LiGaSnSe4 (space group Ama2, orthorhombic) by PET-OMAD-S (machine-learned potential) -> ΔEf -0.56 eV atom⁻¹
Y4Hf2As5P (space group Cm, monoclinic), +2.4% axial strain along [010] at fixed cross-section by r²SCAN -> mean density of states in a window of roughly ±0.4 eV centred on EF 0.272 states/eV per atom, strain-induced change in total energy 7.033 meV atom⁻¹, σ_uniaxial (tensile > 0) 4.150 GPa
Pt7Co (space group I4/mmm, tetragonal), lattice parameters set to Rh7Co values by PBEsol -> total magnetic moment per atom 0.00 μ_B/atom
Br (space group Pbcm, orthorhombic) by SCAN+rVV10 -> calculated bandgap energy 1.37 eV
SrSnS2 (space group Pmc21, orthorhombic) by AM05 -> average volume per atom 26.2 Å³ per atom
Sr3MoO6 (space group C2/m, monoclinic), P = 5 GPa by CAM-B3LYP -> calculated bandgap energy 6.85 eV
SiSn (space group P63mc, hexagonal) by B3LYP -> calculated bandgap energy 1.34 eV
Cu3ClI2 (space group Imm2, orthorhombic) by r²SCAN -> ΔEf -0.38 eV atom⁻¹
Pb2Mg2SSe3 (space group P4mm, tetragonal) by PBEsol -> effective mass of electrons 0.23 m0
Ba2ScAuS6 (space group Fm-3m, cubic) by BEEF-vdW -> mean density of states in a window of roughly ±0.2 eV centred on EF 0.659 states/eV per atom
Zr2InN (space group P63/mmc) by SCAN -> mean density of states in a window of roughly ±0.2 eV centred on EF 0.393 states/eV per atom
VPtS2Te2 (space group P2/m, monoclinic) by rev-vdW-DF2 -> mean density of states in a window of roughly ±0.2 eV centred on EF 0.462 states/eV per atom, spin polarization near the Fermi level 43.23 %, maximum spin magnetic moment on a single atom 1.400 μB
B1 ZnO by HSEsol -> calculated bandgap energy 2.62 eV [measured: ZnO (wurtzite, P63mc): band gap = 3.37 eV (bulk)]
Cu2ZnSnSe2Te2 (space group C2, monoclinic), uniaxial strain ε = +0.75% along [001] by LDA -> mean density of states in a window of roughly ±0.2 eV centred on EF 0.106 states/eV per atom
MgCu2SiSSe3 (space group Cm, monoclinic), ordered Cm structure with 50% unlike-atom pairs by HSEsol (remark: doubtful: it includes the strain energy of another functional's geometry) -> total energy minus that of the Cm configuration in which 67% of pairs are unlike 24.02 meV atom⁻¹
Mn4PtPd2Ni3 (space group P4mm, tetragonal) by LDA -> mean density of states in a window of roughly ±0.2 eV centred on EF 1.000 states/eV per atom, spin polarization near the Fermi level -2.01 %, maximum spin magnetic moment on a single atom 3.516 μB